HSE06-D3(BJ)//r2SCAN+rVV10 predicts that the reaction N-Ta(NH2)(NMe2)3* + NH3 → N-Ta(NH2)2(NMe2)2* + HNMe2 (co-reactant's ligand exchange; following N-H* + Ta(NMe2)5 → N-Ta(NMe2)4* + HNMe2 and then N-Ta(NMe2)4* + NH3 → N-Ta(NH2)(NMe2)3* + HNMe2; the grafted Ta is bonded to one NH of the surface) on β-Si₃N₄(0001) surface with 6.0 NH₂/nm² and 6.0 NH/nm² (1.50 nm² cell) has a lowest unoccupied level of the slab (after the step, with any gaseous product gone, relative to vacuum) of -0.91 eV.

r2SCAN+rVV10 predicts that the reaction O-H* + AlMe2(OiPr) → O-AlMe(OiPr)* + CH4 (first ligand exchange) on Si(100)-2×1 surface with one OH and one H per dimer and all OH groups aligned on one side of the row (1.18 nm² cell) (remark: its k-points omit Γ, so the gap may be too wide) has a lowest unoccupied level of the slab (after the step, with any gaseous product gone, relative to vacuum) of -3.08 eV.

HSE06-D3(BJ)//r2SCAN+rVV10 predicts that the etch step *Zr + *OH + HF(g) + H2O(g) → *Zr-F + H2O(g) + H2O(g) (HF turning OH into H2O, with H2O as the proton's relay) on hydroxylated monoclinic ZrO2(001), with 7.5 bridging OH per nm² (1.07 nm² cell) has a lowest unoccupied level of the slab (after the step, with any gaseous product gone, relative to vacuum) of -2.47 eV.

HSE06-D3(BJ)//r2SCAN+rVV10 gives the reaction O-Ta(NMe2)4* + H2O → O-Ta(NMe2)3(OH)* + HNMe2 (co-reactant's ligand exchange; following O-H* + Ta(NMe2)5 → O-Ta(NMe2)4* + HNMe2; the grafted Ta is bonded to one O of the surface) on hydroxylated α-Al₂O₃(0001) surface bearing 15.3 bridging OH per nm² (1.37 nm² cell) a lowest unoccupied level of the slab (after the step, with any gaseous product gone, relative to vacuum) of -0.99 eV.

HSE06-D3(BJ)//r2SCAN+rVV10 gives the reaction O-Ta(NMe2)4* + H2O + H2O → O-Ta(NMe2)3(OH)* + HNMe2 + H2O (co-reactant's ligand exchange; following O-H* + Ta(NMe2)5 → O-Ta(NMe2)4* + HNMe2; the grafted Ta is bonded to one O of the surface) on (101) face of α-cristobalite (SiO₂) bearing 4.9 single silanols (≡Si–OH) per square nanometre (1.63 nm² cell) a lowest unoccupied level of the slab (after the step, with any gaseous product gone, relative to vacuum) of -1.15 eV.

r2SCAN+rVV10 predicts that the reaction Ga(CH3)3(g) + H* → Ga(CH3)2* + CH4(g) (exchange with a surface group; the two bonds swap partners) at a surface Ge atom next to Si on Si(001)-2×1 with H termination (2.36 nm² cell) (remark: its k-points omit Γ, so the gap may be too wide) has a lowest unoccupied level of the slab (after the step, with any gaseous product gone, relative to vacuum) of -3.22 eV.

r2SCAN+rVV10 gives the etch step (*Ge)2(*GeH)Ge• + C2F6(g) → (*Ge)2(*GeH)GeF + CF3(CF2)(g) (the dangling bond taking F from C2F6) on hydrogen-passivated Ge(100)-2×1 surface with one hydrogen atom on each dimer atom (1.28 nm² cell) (remark: its k-points omit Γ, so the gap may be too wide) a lowest unoccupied level of the slab (after the step, with any gaseous product gone, relative to vacuum) of -3.83 eV.

r2SCAN+rVV10 gives the etch step (*C)2(*CH)CH + H2O(g) → (*C)2(*CH)C(OH) + H2(g) (H2O replacing H) on diamond(100)-(2×1), with one H on each dimer atom (1.01 nm² cell) (remark: its k-points omit Γ, so the gap may be too wide) a lowest unoccupied level of the slab (after the step, with any gaseous product gone, relative to vacuum) of -0.37 eV.